First-principles data

* hafnon (hafnium silicate), substitutional nitrogen impurity at the oxygen site: HSE06 distance between N and its nearest neighbor O in the +5 charge state 1.17 Å, nitrogen displacement from the lattice site in the +5 charge state 1.66 Å, distance between N and its nearest neighbor O in the +4 charge state 1.15 Å, nitrogen displacement from the lattice site in the +4 charge state 1.25 Å, distance between N and its nearest neighbor Si in the 0 charge state 1.71 Å, nitrogen displacement from the lattice site in the 0 charge state 0.01 Å